methylated amorphous SiO2 (a model of SiOCH), with 2.8 Si-CH3 and 1.4 OH per nm², methanesulfonic acid adsorbed, 1.45 nm² cell
functional: transition-state theory on optB88-vdW//r2SCAN+rVV10
remark: not checked against measurements; one patch of a glass that a learned potential made; the slab may have a lower form
Arrhenius activation energy of molecular desorption at 250 °C: 1.00 eV
log10(k_des/s⁻¹) for molecular desorption at 150 °C: 5.8
log10(k_des/s⁻¹) for molecular desorption at 250 °C: 8.1
log10(k_des/s⁻¹) for molecular desorption at 350 °C: 9.6
log10(k_des/s⁻¹) for molecular desorption at 450 °C: 10.7